Calculated properties

| formula | symmetry | case | method | electron affinity [eV] |
|---|---|---|---|---|
| tetragonal Hg$_4$MgS$_5$ | No. 119 | (001) surface plane, a half layer of Hg termination above S, Hg, S, Hg, S and Hg, from the bulk band edges | HSE06 | 5.01 |